Computed values

With r2SCAN+rVV10, we obtain for Ge₃Se₂ (P3̄m1, No. 164) a formation energy of -0.1 eV per atom.
With r²SCAN, we obtain for AgBi2Cu3O7 (P2/m) a shear modulus of 19 GPa and a Young's modulus of 55 GPa.
Calculations on Zr₃SnO (Cmcm, No. 63) with r²SCAN yield a magnetic moment of 0.0 μB per atom.
With r2SCANh, we obtain for Ru₂SiO₄ (Fd3̄m, No. 227) a calculated band gap of 1.2 eV.
Calculations on Zn2Ga3RhO8 (R-3m) (temperature: 300, bands: hse06, carriers: electrons, doping: 19) with r2SCAN's bands fitted to HSE06's (with spin-orbit coupling) yield a band gap of the bands used, in HSE06 with spin-orbit coupling of 3.45 eV.
Calculations on Rb16PdGe7Cl46 (I4/mmm) with r2SCAN+rVV10 yield a formation energy of -1.7 eV per atom.
Calculations on MgNiO₂ (P4/mmm, No. 123) (temperature: 300, grain: 20) with Boltzmann equation in r2SCAN+U (remark: without scattering by spins) yield a mean lattice thermal conductivity at 300 K by the Boltzmann equation in r2SCAN+U of 45.44 W/(m K), a lattice thermal conductivity in its worst direction at 300 K by the Boltzmann equation in r2SCAN+U of 42.73 W/(m K) and a mean lattice thermal conductivity in r2SCAN+U at 300 K in grains of 20 nm of 11.4 W/(m K).
With r2SCAN+rVV10, we obtain for Li₄ZnP₂ (Cc, No. 9) a density of 2.60 g/cm³, an energy above competing phases of 9 meV/atom and a cohesive energy of 2.90 eV/atom.
Calculations on NaSiP₃ (P4̄2₁m, No. 113) with HSE yield a magnetic moment of 0.0 μB per atom.
Calculations on ScHfInN (P6̄m2, No. 187) with GGA-PBEsol yield a resistivity at 300 K of a square wire 8 nm wide of 16.1 μΩ cm.
With r2SCAN+rVV10, we obtain for NaBeP (P6₃/mmc, No. 194) a magnetic moment of 0.0 μB per atom.
Calculations on Dy3Er3Pb2B2 (Pmmm) with r2SCAN, with independent particles yield a film's extinction coefficient k at 365 nm of 3.17 and a film's refractive index n at 365 nm of 3.38.